Relaxed structures from a DFT study of these cases:
- pentakis(dimethylamido)tantalum adsorbed on a full inhibitor layer of aniline (bound by aniline → C6H6N* + ½ H2; 3.9 per nm²) on bare cubic TaN(100), distorted
- the reaction Ta(NMe2)5 → Ta(NMe2)4* + NMe2* (Ta(NMe2)5 = pentakis(dimethylamido)tantalum) at a full inhibitor layer of aniline (bound by aniline → C6H6N* + ½ H2; 3.9 per nm²) on bare cubic TaN(100), distorted
- the reaction [C6H6N]* + Ta(NMe2)5 → NMe2* + [C6H6N]Ta(NMe2)4* (Ta(NMe2)5 = pentakis(dimethylamido)tantalum) at a full inhibitor layer of aniline (bound by aniline → C6H6N* + ½ H2; 3.9 per nm²) on bare cubic TaN(100), distorted
- pentakis(dimethylamido)tantalum adsorbed on a full inhibitor layer of aniline (bound by aniline → C6H6N* + ½ H2; 3.9 per nm²), less one molecule per cell, on bare cubic TaN(100), distorted
- the reaction Ta(NMe2)5 → Ta(NMe2)4* + NMe2* (Ta(NMe2)5 = pentakis(dimethylamido)tantalum) at a full inhibitor layer of aniline (bound by aniline → C6H6N* + ½ H2; 3.9 per nm²), less one molecule per cell, on bare cubic TaN(100), distorted
- the reaction [C6H6N]* + Ta(NMe2)5 → NMe2* + [C6H6N]Ta(NMe2)4* (Ta(NMe2)5 = pentakis(dimethylamido)tantalum) at a full inhibitor layer of aniline (bound by aniline → C6H6N* + ½ H2; 3.9 per nm²), less one molecule per cell, on bare cubic TaN(100), distorted

They can include metastable forms and reference structures, such as a clean host or a free molecule. Learned potentials proposed many of the starting structures, and made any amorphous part.

A slab (C40H60N58Ta49), relaxed in r2SCAN+rVV10 with the first 32 atoms held:
207
Lattice="12.4087 0 0 0 12.4087 0 0 0 27.5" pbc="T T F"
N 0 0 6
N 3.102 0 6
N 6.204 0 6
N 9.306 0 6
Ta 1.551 1.551 6
Ta 4.653 1.551 6
Ta 7.755 1.551 6
Ta 10.858 1.551 6
N 0 3.102 6
N 3.102 3.102 6
N 6.204 3.102 6
N 9.306 3.102 6
Ta 1.551 4.653 6
Ta 4.653 4.653 6
Ta 7.755 4.653 6
Ta 10.858 4.653 6
N 0 6.204 6
N 3.102 6.204 6
N 6.204 6.204 6
N 9.306 6.204 6
Ta 1.551 7.755 6
Ta 4.653 7.755 6
Ta 7.755 7.755 6
Ta 10.858 7.755 6
N 0 9.306 6
N 3.102 9.306 6
N 6.204 9.306 6
N 9.306 9.306 6
Ta 1.551 10.858 6
Ta 4.653 10.858 6
Ta 7.755 10.858 6
Ta 10.858 10.858 6
Ta 0.169 0.036 8.123
N 4.703 1.396 8.114
N 10.851 1.368 8.06
N 7.755 1.726 8.07
N 1.555 1.758 8.108
Ta 12.218 3.104 8.139
N 1.531 4.51 8.105
N 7.801 4.451 8.054
N 10.853 4.833 8.066
N 4.619 4.852 8.055
N 4.671 7.587 8.073
N 10.801 7.568 8.07
N 1.607 7.945 8.056
N 7.733 7.924 8.107
N 1.537 10.693 8.125
N 7.77 10.664 8.059
N 10.907 11.012 8.125
N 4.661 11.055 8.06
Ta 6.415 12.389 8.147
Ta 2.998 0.005 8.23
Ta 3.257 3.132 8.242
Ta 6.044 3.157 8.161
Ta 6.355 6.163 8.18
Ta 0.145 6.258 8.167
Ta 12.26 9.235 8.154
Ta 6.019 9.324 8.158
Ta 9.462 3.085 8.305
Ta 2.986 6.232 8.286
Ta 9.154 6.192 8.273
Ta 3.273 9.302 8.27
Ta 9.442 9.306 8.269
Ta 9.168 12.405 8.262
Ta 1.635 1.524 10.194
Ta 4.55 1.577 10.207
Ta 1.668 4.712 10.2
Ta 7.836 7.711 10.198
Ta 10.787 10.763 10.212
Ta 1.644 10.972 10.211
N 6.173 -0.001 10.341
Ta 7.834 1.44 10.286
N 6.243 3.002 10.325
N 0.072 3.118 10.336
Ta 10.79 4.564 10.272
Ta 7.737 4.665 10.255
Ta 1.527 7.727 10.263
Ta 4.595 10.838 10.271
N 0.034 0.011 10.388
Ta 10.864 1.616 10.362
Ta 4.676 4.584 10.38
N 0.001 6.127 10.378
N 6.185 6.269 10.396
Ta 10.874 7.779 10.366
Ta 4.571 7.868 10.41
N 6.235 9.32 10.354
N 0.03 9.378 10.376
Ta 7.833 10.891 10.35
N 9.211 3.083 10.536
N 9.333 6.187 10.547
N 2.979 9.357 10.521
N 9.444 12.393 10.517
N 3.052 3.112 10.57
N 3.157 6.218 10.579
N 9.274 9.267 10.588
N 3.122 0.046 10.704
N 7.719 1.235 12.531
N 11.07 4.365 12.504
H 12.084 4.515 12.544
N 7.408 4.89 12.509
H 7.218 5.896 12.539
N 1.265 7.862 12.506
N 4.687 10.686 12.507
C 10.879 1.889 12.57
C 5.054 4.081 12.567
C 11.19 7.633 12.588
C 4.487 8.203 12.612
H 1.406 8.872 12.612
C 7.749 11.139 12.563
H 5.656 10.964 12.709
H 8.601 1.659 12.843
H 6.99 1.864 12.872
H 7.796 9.024 12.921
H 4.108 11.436 12.886
H 3.089 3.293 12.963
H 8.267 4.744 13.036
H 10.685 5.172 13.001
H 4.336 6.107 13.048
H 2.073 7.445 12.975
H 9.095 7.468 13.029
H 10.803 12.188 12.966
C 10.78 3.129 13.228
C 6.308 4.217 13.198
C 0.036 7.508 13.214
C 7.605 12.359 13.242
C 4.439 9.451 13.254
C 10.732 0.771 13.408
C 4.086 3.438 13.369
C 10.098 7.381 13.44
C 7.726 10.001 13.391
C 4.336 7.1 13.476
H 0.933 0.33 13.575
H 2.251 11.571 13.722
H 11.991 10.784 14.197
C 1.674 12.328 14.277
C 6.574 3.775 14.492
C 0.189 7.092 14.538
C 7.408 0.025 14.619
H 2.35 0.723 14.572
C 10.436 3.247 14.571
C 4.226 9.591 14.623
H 0.963 9.767 14.646
C 4.332 2.973 14.66
C 10.428 0.859 14.763
C 10.219 7.003 14.775
C 7.584 10.051 14.772
H 7.564 3.92 14.917
C 4.166 7.211 14.854
H 10.368 4.233 15.024
H 1.188 7.002 14.957
C 0.278 10.545 15.012
H 7.296 0.997 15.089
H 4.198 10.583 15.063
H 3.543 2.481 15.219
C 5.584 3.14 15.232
C 10.235 2.105 15.34
C 11.484 6.832 15.326
H 10.304 12.366 15.347
H 9.33 6.833 15.376
C 4.099 8.471 15.436
H 7.577 9.135 15.353
C 7.409 11.281 15.393
N 1.03 11.718 15.426
H 4.076 6.313 15.457
H 0.39 2.09 15.601
H 1.587 3.392 15.726
H 12.116 10.121 15.838
H 4.012 0.419 16.155
H 5.791 2.787 16.236
C 0.979 2.679 16.303
H 9.978 2.198 16.389
H 11.608 6.514 16.355
H 3.969 8.588 16.505
H 7.284 11.349 16.467
H 0.275 3.272 16.909
H 1.989 9.513 16.876
H 5.014 11.592 16.931
C 4.323 0.017 17.12
N 1.824 1.826 17.122
Ta 1.266 12.281 17.316
H 3.375 3.244 17.361
H 10.801 11.284 17.428
H 9.871 0.374 17.606
H 4.905 0.801 17.633
H 0.781 8.526 17.707
C 1.502 9.348 17.836
N 3.192 11.974 17.9
C 2.687 2.629 17.96
C 10.681 12.178 18.041
N 11.912 0.53 18.111
N 0.829 10.549 18.293
H 3.271 1.997 18.628
H 2.106 3.332 18.579
H 2.266 9.005 18.551
H 10.909 2.311 18.656
C 11.734 1.662 18.992
H 0.231 2.264 19.047
H 4.372 10.621 19.012
H 10.331 11.858 19.034
C 3.651 11.439 19.163
H 11.774 9.582 19.472
C 0.19 10.305 19.565
H 2.818 11.061 19.753
H 4.169 12.206 19.762
H 11.48 1.342 20.016
H 12.203 11.23 19.982
H 0.9 9.88 20.291

A slab (C30H30N53Ta48), relaxed in r2SCAN+rVV10 with the first 32 atoms held:
161
Lattice="12.4087 0 0 0 12.4087 0 0 0 25" pbc="T T F"
N 0 0 6
N 3.102 0 6
N 6.204 0 6
N 9.306 0 6
Ta 1.551 1.551 6
Ta 4.653 1.551 6
Ta 7.755 1.551 6
Ta 10.858 1.551 6
N 0 3.102 6
N 3.102 3.102 6
N 6.204 3.102 6
N 9.306 3.102 6
Ta 1.551 4.653 6
Ta 4.653 4.653 6
Ta 7.755 4.653 6
Ta 10.858 4.653 6
N 0 6.204 6
N 3.102 6.204 6
N 6.204 6.204 6
N 9.306 6.204 6
Ta 1.551 7.755 6
Ta 4.653 7.755 6
Ta 7.755 7.755 6
Ta 10.858 7.755 6
N 0 9.306 6
N 3.102 9.306 6
N 6.204 9.306 6
N 9.306 9.306 6
Ta 1.551 10.858 6
Ta 4.653 10.858 6
Ta 7.755 10.858 6
Ta 10.858 10.858 6
Ta 0.157 0.041 8.12
N 4.698 1.4 8.111
N 10.839 1.374 8.063
N 7.748 1.729 8.07
N 1.55 1.762 8.107
Ta 12.215 3.107 8.134
N 1.526 4.515 8.106
N 7.795 4.453 8.056
N 10.843 4.832 8.072
N 4.612 4.856 8.054
N 4.662 7.589 8.075
N 10.792 7.572 8.069
N 1.603 7.944 8.059
N 7.724 7.928 8.109
Ta 12.257 9.236 8.147
N 1.528 10.698 8.124
N 7.761 10.666 8.059
N 10.9 11.011 8.125
N 4.656 11.058 8.058
Ta 6.408 12.393 8.145
Ta 2.994 0.01 8.233
Ta 3.251 3.135 8.24
Ta 6.036 3.159 8.16
Ta 6.347 6.166 8.177
Ta 0.135 6.262 8.167
Ta 6.01 9.325 8.157
Ta 9.452 3.086 8.318
Ta 2.983 6.236 8.3
Ta 9.146 6.195 8.276
Ta 3.264 9.307 8.27
Ta 9.431 9.307 8.273
Ta 9.158 12.407 8.263
Ta 1.621 1.525 10.195
Ta 4.536 1.574 10.206
Ta 1.654 4.723 10.201
Ta 7.822 7.716 10.199
Ta 10.772 10.759 10.212
Ta 1.633 10.986 10.217
N 6.162 0.008 10.344
Ta 7.825 1.447 10.288
N 6.225 3.009 10.325
N 0.058 3.122 10.332
Ta 10.775 4.557 10.282
Ta 7.724 4.665 10.257
Ta 1.512 7.728 10.269
Ta 4.577 10.855 10.266
N 0.018 0.014 10.376
Ta 10.847 1.616 10.362
Ta 4.659 4.6 10.375
N 12.391 6.132 10.379
N 6.174 6.275 10.398
Ta 10.852 7.784 10.363
Ta 4.559 7.875 10.418
N 6.217 9.329 10.354
N 0.015 9.379 10.364
Ta 7.817 10.892 10.354
N 9.317 6.186 10.548
N 2.965 9.364 10.515
N 9.43 12.391 10.519
N 3.039 3.117 10.561
N 9.196 3.084 10.553
N 3.142 6.227 10.594
N 9.252 9.27 10.593
N 3.102 0.055 10.718
N 7.786 1.238 12.533
N 11.066 4.353 12.519
N 7.385 4.879 12.514
H 7.203 5.885 12.545
N 1.229 7.892 12.512
N 4.631 10.716 12.505
C 10.935 1.861 12.576
C 5.02 4.108 12.564
H 12.061 4.598 12.56
C 11.152 7.648 12.58
C 4.452 8.231 12.622
H 1.374 8.902 12.609
C 7.724 11.142 12.566
H 5.595 10.991 12.73
H 8.707 1.614 12.792
H 7.108 1.9 12.916
H 7.65 9.025 12.923
H 4.036 11.467 12.855
H 3.035 3.375 12.955
H 8.241 4.727 13.044
H 10.62 5.122 13.025
H 2.029 7.477 12.995
H 9.054 7.464 12.998
H 10.94 12.149 12.959
H 4.325 6.139 13.084
C 6.275 4.215 13.196
C 12.402 7.551 13.219
C 4.352 9.486 13.247
C 7.64 12.367 13.246
C 10.898 3.093 13.255
C 10.9 0.729 13.413
C 4.033 3.495 13.365
C 10.053 7.391 13.422
C 7.629 10.006 13.393
C 4.275 7.139 13.494
C 6.529 3.757 14.487
C 7.452 0.044 14.623
C 10.759 3.192 14.637
C 0.135 7.171 14.554
C 4.038 9.641 14.595
C 4.262 3.025 14.656
C 10.775 0.801 14.797
C 10.163 7.031 14.761
C 7.458 10.064 14.769
H 7.522 3.877 14.916
C 3.997 7.266 14.853
H 1.129 7.108 14.987
H 3.969 10.641 15.014
H 7.398 1.02 15.094
H 10.738 4.173 15.105
H 3.452 2.561 15.21
C 5.52 3.149 15.226
C 11.425 6.9 15.331
H 7.373 9.149 15.346
C 10.68 2.041 15.414
H 9.271 6.854 15.354
C 3.852 8.531 15.409
C 7.358 11.301 15.393
H 10.727 12.298 15.383
H 3.876 6.374 15.46
H 5.719 2.788 16.228
H 11.541 6.61 16.369
H 10.565 2.118 16.489
H 3.614 8.659 16.459
H 7.21 11.373 16.464

A slab (C40H60N58Ta49, net moment 0.7 μB), relaxed in r2SCAN+rVV10 with the first 32 atoms held:
207
Lattice="12.4087 0 0 0 12.4087 0 0 0 27.5" pbc="T T F"
N 0 0 6
N 3.102 0 6
N 6.204 0 6
N 9.306 0 6
Ta 1.551 1.551 6
Ta 4.653 1.551 6
Ta 7.755 1.551 6
Ta 10.858 1.551 6
N 0 3.102 6
N 3.102 3.102 6
N 6.204 3.102 6
N 9.306 3.102 6
Ta 1.551 4.653 6
Ta 4.653 4.653 6
Ta 7.755 4.653 6
Ta 10.858 4.653 6
N 0 6.204 6
N 3.102 6.204 6
N 6.204 6.204 6
N 9.306 6.204 6
Ta 1.551 7.755 6
Ta 4.653 7.755 6
Ta 7.755 7.755 6
Ta 10.858 7.755 6
N 0 9.306 6
N 3.102 9.306 6
N 6.204 9.306 6
N 9.306 9.306 6
Ta 1.551 10.858 6
Ta 4.653 10.858 6
Ta 7.755 10.858 6
Ta 10.858 10.858 6
Ta 0.164 0.033 8.124
N 4.704 1.401 8.137
N 10.856 1.374 8.057
N 7.763 1.731 8.068
N 1.552 1.76 8.1
Ta 12.226 3.113 8.138
N 1.537 4.517 8.146
N 7.801 4.454 8.051
N 10.851 4.838 8.063
N 4.62 4.855 8.051
N 4.666 7.587 8.068
N 10.805 7.573 8.064
N 1.611 7.944 8.052
N 1.538 10.696 8.144
N 7.767 10.667 8.062
N 4.669 11.058 8.056
Ta 6.417 12.397 8.145
Ta 3.004 0.011 8.235
Ta 3.254 3.137 8.247
Ta 6.043 3.155 8.158
Ta 6.36 6.17 8.175
Ta 0.149 6.256 8.166
N 7.732 7.923 8.154
Ta 12.264 9.241 8.153
Ta 6.022 9.319 8.156
N 10.907 11.007 8.152
Ta 9.467 3.087 8.305
Ta 2.99 6.235 8.303
Ta 9.157 6.195 8.279
Ta 3.276 9.307 8.266
Ta 9.435 9.302 8.282
Ta 9.17 12.407 8.26
Ta 1.644 1.508 10.186
Ta 4.56 1.568 10.216
Ta 1.665 4.693 10.224
Ta 7.834 7.742 10.224
Ta 10.793 10.775 10.225
Ta 1.653 10.962 10.215
N 6.182 0.001 10.344
Ta 7.84 1.449 10.284
N 6.247 3.008 10.321
N 0.075 3.119 10.34
Ta 10.787 4.58 10.272
Ta 7.744 4.674 10.252
Ta 1.53 7.717 10.262
Ta 4.608 10.826 10.267
N 0.04 0.008 10.393
Ta 10.87 1.629 10.363
Ta 4.678 4.58 10.376
N 0 6.131 10.372
N 6.19 6.27 10.391
Ta 4.567 7.848 10.41
Ta 10.875 7.787 10.364
N 6.237 9.319 10.36
N 0.035 9.378 10.377
Ta 7.845 10.9 10.356
N 9.216 3.092 10.533
N 2.986 9.347 10.52
N 9.451 12.404 10.521
N 3.057 3.099 10.574
N 3.157 6.206 10.59
N 9.333 6.201 10.55
N 9.281 9.279 10.607
N 3.137 0.036 10.7
N 7.724 1.251 12.529
N 11.068 4.379 12.505
H 12.082 4.529 12.541
N 7.413 4.897 12.506
H 7.228 5.904 12.536
N 1.27 7.845 12.504
N 4.697 10.672 12.502
C 10.882 1.902 12.569
C 5.058 4.086 12.566
C 11.191 7.64 12.586
C 4.485 8.187 12.613
H 1.43 8.851 12.62
C 7.756 11.155 12.569
H 5.666 10.948 12.704
H 8.604 1.676 12.841
H 6.993 1.881 12.866
H 7.809 9.041 12.937
H 4.12 11.423 12.881
H 3.095 3.297 12.964
H 8.272 4.748 13.032
H 10.684 5.184 13.004
H 2.07 7.409 12.969
H 9.095 7.482 13.025
H 10.809 12.2 12.966
H 4.318 6.095 13.057
C 10.781 3.142 13.228
C 6.312 4.227 13.196
C 0.036 7.506 13.213
C 7.608 12.377 13.243
C 4.445 9.438 13.251
C 10.737 0.784 13.407
C 4.092 3.444 13.37
C 10.097 7.394 13.439
C 7.735 10.02 13.403
C 4.327 7.089 13.482
H 0.942 0.337 13.56
H 2.265 11.583 13.712
H 12.001 10.791 14.178
C 1.683 12.338 14.265
C 6.578 3.791 14.492
C 0.185 7.094 14.537
C 7.41 0.049 14.62
H 2.354 0.736 14.562
C 10.437 3.259 14.571
C 4.237 9.583 14.621
H 0.975 9.775 14.627
C 4.337 2.986 14.662
C 10.433 0.871 14.762
C 10.215 7.017 14.774
C 7.592 10.076 14.783
H 7.567 3.94 14.917
C 4.161 7.206 14.859
H 10.366 4.244 15.024
H 1.184 6.997 14.957
C 0.287 10.551 14.994
H 7.295 1.022 15.085
H 4.216 10.578 15.056
H 3.55 2.494 15.223
C 5.589 3.158 15.235
C 10.238 2.116 15.34
C 11.479 6.841 15.326
H 10.311 12.377 15.346
H 9.325 6.852 15.374
C 4.106 8.467 15.438
H 7.588 9.163 15.368
C 7.413 11.308 15.399
N 1.036 11.726 15.411
H 4.067 6.31 15.466
H 0.396 2.1 15.591
H 1.593 3.401 15.721
H 12.126 10.124 15.818
H 4.015 0.419 16.14
H 5.796 2.81 16.241
C 0.984 2.687 16.296
H 9.982 2.208 16.389
H 11.601 6.524 16.356
H 3.979 8.59 16.507
H 7.288 11.38 16.473
H 0.28 3.278 16.902
H 1.993 9.518 16.859
H 5.019 11.597 16.922
C 4.326 0.021 17.107
N 1.828 1.831 17.113
Ta 1.27 12.285 17.302
H 3.377 3.25 17.358
H 10.805 11.287 17.414
H 9.874 0.377 17.598
H 4.907 0.808 17.618
H 0.788 8.529 17.691
C 1.507 9.351 17.82
N 3.195 11.978 17.888
C 2.69 2.632 17.954
C 10.685 12.18 18.03
N 11.916 0.533 18.099
N 0.833 10.552 18.277
H 2.273 9.01 18.534
H 3.274 1.998 18.62
H 2.108 3.332 18.575
H 10.914 2.312 18.65
C 11.74 1.662 18.984
H 0.237 2.264 19.039
H 4.376 10.627 19.002
H 10.338 11.857 19.023
C 3.654 11.445 19.151
H 11.78 9.584 19.457
C 0.196 10.307 19.55
H 2.821 11.067 19.741
H 4.171 12.213 19.75
H 11.486 1.34 20.007
H 12.21 11.231 19.968
H 0.906 9.881 20.275

A slab (C40H60N58Ta49), relaxed in r2SCAN+rVV10 with the first 32 atoms held:
207
Lattice="12.4087 0 0 0 12.4087 0 0 0 27.5" pbc="T T F"
N 0 0 6
N 3.102 0 6
N 6.204 0 6
N 9.306 0 6
Ta 1.551 1.551 6
Ta 4.653 1.551 6
Ta 7.755 1.551 6
Ta 10.858 1.551 6
N 0 3.102 6
N 3.102 3.102 6
N 6.204 3.102 6
N 9.306 3.102 6
Ta 1.551 4.653 6
Ta 4.653 4.653 6
Ta 7.755 4.653 6
Ta 10.858 4.653 6
N 0 6.204 6
N 3.102 6.204 6
N 6.204 6.204 6
N 9.306 6.204 6
Ta 1.551 7.755 6
Ta 4.653 7.755 6
Ta 7.755 7.755 6
Ta 10.858 7.755 6
N 0 9.306 6
N 3.102 9.306 6
N 6.204 9.306 6
N 9.306 9.306 6
Ta 1.551 10.858 6
Ta 4.653 10.858 6
Ta 7.755 10.858 6
Ta 10.858 10.858 6
N 7.756 1.736 8.049
Ta 2.921 0.01 8.099
N 4.653 1.369 8.067
N 10.854 1.376 8.064
N 1.549 1.743 8.125
N 1.539 4.499 8.096
N 7.756 4.457 8.063
N 4.633 4.828 8.092
N 10.867 4.847 8.051
N 4.681 7.573 8.082
N 10.831 7.589 8.088
N 7.748 7.923 8.117
N 1.557 7.954 8.069
Ta 3.29 9.275 8.143
N 1.554 10.685 8.078
N 7.743 10.673 8.067
N 4.659 11.029 8.057
N 10.859 11.04 8.085
Ta 9.133 0.006 8.151
Ta 3.259 3.104 8.154
Ta 9.483 3.112 8.174
Ta 2.962 6.229 8.191
Ta 9.133 6.192 8.157
Ta 0.13 6.252 8.245
Ta 9.462 9.314 8.152
Ta 0.152 0.048 8.27
Ta 6.053 3.128 8.262
Ta 12.24 3.095 8.251
Ta 6.322 6.169 8.269
Ta 6.051 9.31 8.302
Ta 12.259 9.283 8.261
Ta 6.384 12.39 8.253
Ta 7.699 1.46 10.249
Ta 4.662 1.667 10.163
Ta 10.906 4.55 10.249
Ta 1.595 4.711 10.187
Ta 7.728 7.719 10.198
Ta 4.716 10.824 10.236
Ta 10.884 10.772 10.175
Ta 1.475 10.914 10.169
Ta 7.693 4.675 10.256
Ta 1.478 7.715 10.278
N 3.042 9.354 10.337
N 3.123 12.402 10.267
N 9.348 0.001 10.359
Ta 1.446 1.466 10.408
Ta 10.932 1.598 10.364
N 3.104 3.13 10.401
N 9.269 3.088 10.366
Ta 4.815 4.652 10.436
N 9.32 6.212 10.394
Ta 10.988 7.776 10.395
Ta 4.697 7.921 10.444
N 9.319 9.279 10.422
Ta 7.716 10.9 10.364
N 6.098 0.029 10.47
N 6.286 3.046 10.497
N 0.119 3.126 10.488
N 12.404 6.116 10.504
N 3.133 6.22 10.454
N 12.302 12.352 10.547
N 6.188 6.298 10.564
N 6.317 9.32 10.568
N 0.064 9.363 10.557
N 1.717 1.043 12.447
N 4.568 10.849 12.45
H 1.83 11.289 12.448
H 3.879 1.145 12.497
N 7.653 1.283 12.504
N 11.088 4.345 12.508
N 7.652 4.691 12.516
N 1.305 7.746 12.546
C 10.8 1.874 12.581
H 12.104 4.472 12.562
C 11.227 7.607 12.612
C 4.459 8.387 12.648
C 7.654 11.197 12.586
C 5.169 4.411 12.658
H 7.911 5.653 12.747
H 1.5 8.732 12.74
H 5.516 11.127 12.728
H 3.966 11.621 12.727
H 8.587 1.613 12.778
H 6.993 1.979 12.853
H 2.992 2.61 12.86
H 8.427 4.122 12.862
H 0.279 12.016 12.932
C 2.934 1.542 12.991
H 10.707 5.158 12.995
H 2.095 7.253 12.967
H 9.124 7.583 13.047
H 7.672 9.09 13.007
C 1.351 12.182 12.98
H 10.51 12.189 12.978
C 7.437 0.024 13.221
C 10.757 3.122 13.233
H 3.092 4.424 13.2
C 0.065 7.39 13.235
C 4.23 9.657 13.204
C 6.435 4.357 13.273
H 4.54 6.353 13.256
C 10.541 0.775 13.42
C 7.54 10.079 13.438
C 10.116 7.389 13.451
C 4.105 4.262 13.57
C 4.328 7.352 13.588
H 1.68 12.058 14.023
H 3.055 1.316 14.06
C 0.189 6.859 14.518
C 3.769 9.863 14.501
H 11.54 10.854 14.549
C 7.039 0.133 14.553
C 10.416 3.265 14.577
C 6.625 4.069 14.624
C 10.223 0.89 14.771
C 10.212 6.919 14.76
C 7.182 10.161 14.778
H 3.598 10.879 14.845
C 4.259 3.969 14.92
H 1.179 6.68 14.929
C 3.919 7.524 14.909
H 6.854 1.117 14.977
H 7.635 4.028 15.024
H 10.388 4.257 15.016
H 11.681 9.151 15.018
H 0.694 10.201 15.086
C 12.021 10.162 15.248
C 11.463 6.61 15.287
C 6.899 11.402 15.337
H 9.999 0.005 15.353
C 10.132 2.146 15.352
H 9.313 6.771 15.352
C 3.59 8.794 15.367
H 7.071 9.255 15.367
H 1.245 1.517 15.458
H 3.382 3.843 15.548
C 5.534 3.841 15.454
H 3.844 6.658 15.559
H 3.5 0.496 15.917
H 9.626 10.651 16.185
H 11.561 6.199 16.285
H 9.85 2.259 16.394
H 3.227 8.968 16.374
H 6.575 11.487 16.369
C 1.052 1.36 16.527
H 5.683 3.603 16.502
H 12.378 1.266 16.645
N 11.693 10.503 16.632
C 3.175 0.276 16.942
H 10.115 9.142 16.943
C 10.299 10.225 16.938
N 1.73 0.172 17.037
H 1.376 2.261 17.07
H 3.649 11.75 17.252
H 0.448 8.089 17.435
H 3.554 1.088 17.579
H 2.116 7.556 17.694
H 10.029 10.634 17.913
Ta 0.673 11.133 17.859
C 1.286 8.127 18.131
N 1.674 9.505 18.378
H 3.724 9.155 18.769
H 0.996 7.62 19.063
C 2.836 9.597 19.245
H 0.884 1.37 19.446
H 3.067 10.641 19.475
N 12.355 11.905 19.531
H 11.348 10.111 19.97
C 0.227 0.8 20.102
H 11.71 1.374 20.244
H 2.668 9.072 20.196
C 11.495 11.11 20.389
H 10.505 11.573 20.504
H 0.71 0.711 21.086
H 11.93 10.993 21.391
